Calculated properties

a Ge dangling bond (backed by three Ge) with added Cl near the interface of GeO2 on Ge(001), 1.4 Å into the Ge from interface 2 / HSE06 hybrid DFT (remark: one site in one model; the site was built around H, so may be tight; a lower structure may be missing; not checked against measurements) / Cl binding energy at fixed charge state q = 0 (free-atom reference, positive = bound): 2.17 eV / energy gained on binding a free chlorine atom when the Fermi level lies at the valence band maximum of germanium: 2.17 eV / binding energy relative to an isolated Cl atom with the Fermi level at Ge midgap (positive = bound): 1.96 eV / Eb vs. free Cl atom (EF = EC of Ge, positive if bound): 1.63 eV
an In dangling bond (backed by two As and two O) with added Cl near the interface of Al2O3 on In-terminated InAs(001), 1.0 Å into the InAs from interface 1, the upper cation-terminated (001) face of InAs against Al2O3 / HISS (remark: one site in one model; the site was built around H, so may be tight; a lower structure may be missing; the passivant also bonds to other atoms; includes a wider rearrangement of the stack; not checked against measurements) / Cl binding energy Eb (free-atom reference, EF at the InAs VBM, positive = bound): 0.62 eV / Eb vs. free Cl atom (EF = Ev + Eg/2 in InAs, > 0 if bound): 0.90 eV / Eb vs. free Cl atom (EF = Ec of InAs, > 0 if bound): 1.17 eV
regular C-C bond with an additional Cl near the polar 4H-SiC/SiO₂ interface (model 4), 4H-SiC(0001) Si-face/SiO₂, interface no. 1, 1.1 Å on the semiconductor side / HISS (remark: one site in one model; the passivant doesn't stay bonded at the defect; the defect moves or rebonds away from this site; not checked against measurements) / Cl binding energy at fixed charge state q = 0 (free-atom reference, positive = bound): 0.03 eV
Si dangling bond (backed by three Si) with added Cl near the interface of SiO2 on Si0.75Ge0.25(001) strained to Si, located in Si₀.₇₅Ge₀.₂₅, interface 2 at a distance of 0.8 Å / r2SCAN meta-GGA (remark: one site in one model; the site was built around H, so may be tight; a lower structure may be missing; not checked against measurements) / Cl binding energy at fixed charge state q = 0 (free-atom reference, positive = bound): 3.44 eV / Cl binding energy Eb (free-atom reference, EF at the Si₀.₇₅Ge₀.₂₅ VBM, positive = bound): 3.44 eV / Eb vs. free Cl atom (EF = Ev + Eg/2 in Si₀.₇₅Ge₀.₂₅, > 0 if bound): 3.44 eV / Eb vs. free Cl atom (EF = Ec of Si₀.₇₅Ge₀.₂₅, > 0 if bound): 3.31 eV
V_As–Cl complex near the interface of Al₂O₃ with As-terminated In₀.₅Ga₀.₅As(001), top interface Al₂O₃/In₀.₅Ga₀.₅As(001) with As termination, no. 1, 1.1 Å on the In₀.₅Ga₀.₅As side / r2SCAN meta-GGA (remark: one site in one model; includes a wider rearrangement of the stack; its depth differs with its charge; not checked against measurements) / Cl binding energy at fixed charge state q = 0 (free-atom reference, positive = bound): 3.98 eV